DFT results

- 3R-copper indium oxide, -1% uniaxial strain along [0001]: DFT-r2SCAN lowest optical phonon at the zone centre (negative if imaginary) 120.4 cm⁻¹
- PbHgSeTe (P3m1): PET-OMat-S (machine-learned potential) lowest optical phonon at the zone centre (negative if imaginary) 18.24 cm⁻¹
- L12 PtFe<sub>3</sub> (Pm-3m): SevenNet-0 (machine-learned potential) lowest optical phonon at the zone centre (negative if imaginary) 78.24 cm⁻¹
- HfNb3O8 (C222): PET-OMat-S (machine-learned potential) lowest optical phonon at the zone centre (negative if imaginary) -241.0 cm⁻¹
- TaVCN (P3m1): SevenNet-0 (machine-learned potential) lowest optical phonon at the zone centre (negative if imaginary) 20.16 cm⁻¹
- Heusler NbRu<sub>2</sub>Al: DFT (LDA) lowest optical phonon at the zone centre (negative if imaginary) 203.8 cm⁻¹
- tantala (Cmmm), -2% biaxial strain in the (100) plane: DFT-PBE lowest optical phonon at the zone centre (negative if imaginary) -124.6 cm⁻¹, mean electronic relative permittivity 5.354, long-wavelength refractive index (mean over directions) 2.314; vs experiment: unstrained Ta2O5 (phase not stated): electronic permittivity 4.84 (refractive index squared), refractive index 2.24 (single crystal, at 514.5 nm)
- ZrGeO4 (P-4m2): MACE-MPA-0 (machine-learned potential) lowest optical phonon at the zone centre (negative if imaginary) -69.00 cm⁻¹
- CuPb4Se4S4 (R3m): PET-MAD-S 1.6 (machine-learned potential) lowest optical phonon at the zone centre (negative if imaginary) 24.47 cm⁻¹
- TaWC<sub>2</sub> (P4/mmm), +1.5% biaxial strain in the (001) plane, other dimensions held: PET-OMAD-S (machine-learned potential) lowest optical phonon at the zone centre (negative if imaginary) -68.01 cm⁻¹
- Cd4S3Se (P3m1): DFT-PBEsol lowest optical phonon at the zone centre (negative if imaginary) 29.33 cm⁻¹
- marcasite-type ruthenium diantimonide, +1.5% biaxial strain in the (100) plane: DFT-PBEsol lowest optical phonon at the zone centre (negative if imaginary) 89.08 cm⁻¹
- NbNF (Pmn2<sub>1</sub>): SevenNet-0 (machine-learned potential) lowest optical phonon at the zone centre (negative if imaginary) 96.46 cm⁻¹
- Ag4InBi (P-6m2): MACE-MPA-0 (machine-learned potential) lowest optical phonon at the zone centre (negative if imaginary) -27.48 cm⁻¹
- ordered WGe<sub>0.5</sub>Si<sub>1.5</sub> (Cmmm), -3% uniaxial strain along [100]: SevenNet-0 (machine-learned potential) lowest optical phonon at the zone centre (negative if imaginary) 68.26 cm⁻¹
- vacancy-ordered double perovskite Cs2TeCl6 (Fm-3m), -1.5% uniaxial strain along [110], other dimensions held: DFT-PBEsol lowest optical phonon at the zone centre (negative if imaginary) 43.52 cm⁻¹, mean electronic relative permittivity 3.442, long-wavelength refractive index (mean over directions) 1.855
- Hf3GeO8 (P-4m2): DFT-PBEsol lowest optical phonon at the zone centre (negative if imaginary) -142.8 cm⁻¹
- ordered Ge<sub>0.25</sub>Si<sub>0.75</sub> (P2<sub>1</sub>/m), at 4.5 GPa: PET-OMat-S (machine-learned potential) lowest optical phonon at the zone centre (negative if imaginary) 63.57 cm⁻¹
- CaMgZr<sub>2</sub>P<sub>4</sub> (P4/mmm): DFT-PBE lowest optical phonon at the zone centre (negative if imaginary) 67.75 cm⁻¹
- Cd6SeSTe4 (C222): PET-MAD-S 1.6+D3(BJ) (machine-learned potential) lowest optical phonon at the zone centre (negative if imaginary) 29.05 cm⁻¹
- InGa<sub>2</sub>N<sub>2</sub>Sb (Imm2): PET-OMat-S (machine-learned potential) lowest optical phonon at the zone centre (negative if imaginary) 60.76 cm⁻¹
- SnGeS2 (Cmc21): vdW-DF-cx lowest optical phonon at the zone centre (negative if imaginary) -46.56 cm⁻¹
- Ba2ScSbO6 (P4/mmm): SevenNet-l3i5 (machine-learned potential) lowest optical phonon at the zone centre (negative if imaginary) 88.14 cm⁻¹
- spherocobaltite (cobalt carbonate), +1.5% uniaxial strain along [0001]: CHGNet 0.3.0 (machine-learned potential) lowest optical phonon at the zone centre (negative if imaginary) 77.86 cm⁻¹
- GaAlNP (P3m1), -2% biaxial strain in the (0001) plane: PET-OMAD-S+D3(BJ) (machine-learned potential) lowest optical phonon at the zone centre (negative if imaginary) 129.5 cm⁻¹
- ReSSe (P-6m2): rVV10 lowest optical phonon at the zone centre (negative if imaginary) 23.94 cm⁻¹
- Ga<sub>4</sub>NP<sub>3</sub> (P-4m2), +6.75% shear strain between [100] and [001]: PET-OMAD-S (machine-learned potential) lowest optical phonon at the zone centre (negative if imaginary) 80.26 cm⁻¹
- scandia (R-3c): DFT (LDA) lowest optical phonon at the zone centre (negative if imaginary) 213.7 cm⁻¹
- ordered Ge<sub>0.5</sub>Si<sub>2.5</sub>N<sub>4</sub> (Pm), -1.5% uniaxial strain along [010]: DFT-PBE lowest optical phonon at the zone centre (negative if imaginary) 154.6 cm⁻¹
- pyrite-type MgTe2 (Pa-3), -1.5% biaxial strain in the (111) plane: DFT-PBEsol lowest optical phonon at the zone centre (negative if imaginary) 53.02 cm⁻¹
- BaAuTeF (P4/nmm): PBE+D3(BJ) lowest optical phonon at the zone centre (negative if imaginary) -26.95 cm⁻¹
- AlBNP (P3m1), -3% biaxial strain in the (0001) plane: DFT-PBE lowest optical phonon at the zone centre (negative if imaginary) 186.2 cm⁻¹